Calculated properties

GGA-PBEsol predicts that HgAlGaS4 [P2] (2 + 2 superlattice) has a Ga–neighbour distance averaged over the 4 closest atoms of 2.286 Å and an Al–neighbour distance averaged over the 4 closest atoms of 2.265 Å.

optB88-vdW gives a sheet of InS (indium(II) sulfide) a CBM depth below vacuum of 4.9 eV.

GGA-PBE predicts that HfTiNb2N4 [P2/m] has a mean atomic volume of 11 Å³/atom.

PET-MAD-S 1.6 (machine-learned potential) gives NaMgAs [P4/nmm] a ΔE_f of -0.8 eV per atom.

GGA-PBE gives LaTeBr [Pnma] a mean atomic volume of 31 Å³/atom.

GGA-PBEsol gives PdCuInBi [P3m1] a mean atomic volume of 20 Å³/atom.

GGA-PBEsol gives ordered NbAs0.5P0.5 [Imm2] a mean atomic volume of 16 Å³/atom.

GGA-PBE predicts that PbGeSn2S2Se2 [P4/mmm] ((2,2) superlattice) has a mean atomic volume of 26 Å³/atom.

PET-MAD-S 1.6 (machine-learned potential) predicts that Ag5CuInSn [Pm] ((2,2) superlattice) has an incompressibility of 82 GPa.

GGA-PBE predicts that ordered W0.75Mo0.25 [P42/mmc] has a density of states N(E) averaged over approximately E_F ± 0.4 eV of 0.505 states/eV per atom.

GGA-PBE predicts that ordered Al0.5In0.5N [Cm] has a mean atomic volume of 13 Å³/atom.

GGA-PBE gives TaNb2N3 [Cm] an a of 7.720 Å, a lattice constant b of 2.957 Å, a c lattice constant of 5.880 Å, a ρ of 10.35 g cm⁻³, a mean nearest-neighbour distance of 2.230 Å and a conventional unit-cell parameter β of 102.1 °.

MACE-MPA-0+D3(BJ) (machine-learned potential) gives a sheet of Sb2Te3 (diantimony tritelluride) a ΔE_f of 0.0 eV per atom.

MACE-MPA-0+D3(BJ) (machine-learned potential) predicts that ordered InSb0.75As0.25 [Cm] has a ΔE_f of -0.1 eV per atom.

PET-OMat-S (machine-learned potential) predicts that Pb5SnS6 [C2/m] has a mean atomic volume of 27 Å³/atom.

PBEsol+D3(BJ) gives 1T-SnSSe a Hill-averaged shear modulus G_H of 25.27 GPa, a Hill Young's modulus E_H of 64.07 GPa, an elastic tensor component C11 of 125.5 GPa, an elastic tensor component C12 of 37.01 GPa, an elastic tensor component C13 of 25.04 GPa and an elastic tensor component C33 of 44.97 GPa.